Computed values

amorphous InZnO_x (In/Zn = 1/5), Zn atom (bonded to 3 O and 1 H; to 4 O without the defect; 1.78 Å from the defect) at an O vacancy holding one H (charge -1; as H on metal; the missing O was bonded to 4 Zn; nearest metals Zn at 1.9 Å, Zn at 1.9 Å, Zn at 2.0 Å, Zn at 2.5 Å and In at 3.0 Å)
functional: LAK on r2SCAN geometries
remark: such values missed their lab check; a learned potential made the glass; it may ionize in a larger cell; metals trap two of the electrons, and in HSE06 such forms are almost never as stable as charge +1
⁶⁷Zn quadrupole coupling constant (C_Q): 23.1 MHz

amorphous GaZnO_x (Ga/Zn = 2/1), Zn atom (bonded to 4 O at 1.93 to 2.11 Å), pristine structure from quench run 3
functional: LAK on r2SCAN geometries
remark: such values missed their lab check; a learned potential made the glass
⁶⁷Zn quadrupole coupling constant (C_Q): 50.6 MHz

amorphous 1:3:6 indium-gallium-zinc oxide, Zn atom (bonded to 4 O; 2.98 Å from the defect) (the lower in coupling of 2 such) at interstitial H (charge -1; as H on metal; nearest metals In at 1.8 Å, Zn at 1.9 Å, Zn at 2.5 Å, Zn at 3.0 Å and Zn at 3.0 Å)
functional: DFT (r2SCAN)
remark: such values missed their lab check; a learned potential made the glass; usually not the lowest form at this charge
⁶⁷Zn quadrupole coupling constant (C_Q): -18.4 MHz
quadrupolar asymmetry: 0.68

amorphous GaZnO_x (Ga/Zn = 1/1), Zn atom (bonded to 4 O; to 5 O without the defect; 2.04 Å from the defect) at an O vacancy (charge +2; the missing O was bonded to 2 Ga and 1 Zn; nearest metals Ga at 1.9 Å, Zn at 2.0 Å, Ga at 2.7 Å, Ga at 3.3 Å and Zn at 3.4 Å)
functional: DFT (r2SCAN)
remark: such values missed their lab check; a learned potential made the glass
⁶⁷Zn quadrupole coupling constant (C_Q): 39.4 MHz
quadrupolar asymmetry: 0.67

amorphous In-Ga-Zn oxide (In:Ga:Zn = 2:1:3), Zn atom (bonded to 5 O; 2.06 Å from the defect) at an O vacancy (charge +2; the missing O was bonded to 1 In and 3 Zn; nearest metals Zn at 1.9 Å, Zn at 2.1 Å, In at 2.5 Å, Zn at 2.6 Å and Zn at 3.1 Å)
functional: HSE06 on r2SCAN geometries
remark: such values missed their lab check; a learned potential made the glass
⁶⁷Zn quadrupole coupling constant (C_Q): 11.7 MHz

amorphous GaZnO_x (Ga/Zn = 1/5), Zn atom (bonded to 4 O; 3.75 Å from the defect) at interstitial H (charge +1; as a hydroxyl; nearest metals Zn at 2.3 Å, Zn at 2.3 Å, Zn at 2.4 Å, Zn at 2.6 Å and Zn at 2.9 Å)
functional: DFT (r2SCAN)
remark: such values missed their lab check; a learned potential made the glass
⁶⁷Zn quadrupole coupling constant (C_Q): -25.9 MHz
quadrupolar asymmetry: 0.82

amorphous GaZnO_x (Ga/Zn = 1/2), Zn atom (bonded to 4 O; 3.33 Å from the defect) at an O vacancy with one H 3.9 Å away (charge -1; as H on metal; the missing O was bonded to 1 Ga and 3 Zn; the metals nearest to the vacant site are Zn at 1.5 Å, Zn at 1.6 Å, Zn at 1.8 Å, Zn at 2.0 Å and Zn at 3.3 Å)
functional: HSE06 on r2SCAN geometries
remark: such values missed their lab check; a learned potential made the glass; metals trap two of the electrons, and in HSE06 such forms are almost never as stable as charge +1
⁶⁷Zn quadrupole coupling constant (C_Q): 12.4 MHz

amorphous InZnO_x (In/Zn = 2/1), Zn atom (bonded to 4 O; 3.97 Å from the defect) at an O vacancy (charge +2; the missing O was bonded to 3 In and 1 Zn; nearest metals Zn at 2.1 Å, In at 2.4 Å, In at 2.5 Å, In at 3.0 Å and Zn at 3.7 Å)
functional: DFT (r2SCAN)
remark: such values missed their lab check; a learned potential made the glass; includes a lasting rearrangement of the glass
⁶⁷Zn quadrupole coupling constant (C_Q): 24.0 MHz
quadrupolar asymmetry: 0.57

amorphous InZnO_x (In/Zn = 1/3), Zn atom (bonded to 5 O; 2.50 Å from the defect) at interstitial H (charge -1; as a hydroxyl; nearest metals Zn at 2.3 Å, Zn at 2.5 Å, Zn at 2.7 Å, In at 2.7 Å and In at 2.7 Å)
functional: LAK on r2SCAN geometries
remark: such values missed their lab check; a learned potential made the glass; it may ionize in a larger cell; metals trap two of the electrons, and in HSE06 such forms are almost never as stable as charge +1
⁶⁷Zn quadrupole coupling constant (C_Q): -29.8 MHz